Calculated properties

At the DFT (PBEsol) level, neutral Va_Cr in CrV4 (R-3m, rhombohedral) (35-atom cell, V-rich growth conditions) shows a formation energy of 2.70 eV.

At the r²SCAN+rVV10 level, neutral Vac_O (site 5 of 8) in ordered Hf0.25Ti0.75O2 (Cm, monoclinic) (36-atom supercell, elemental reference states) (remark: doubtful: it includes the strain energy of another functional's geometry) shows a formation energy of 6.44 eV.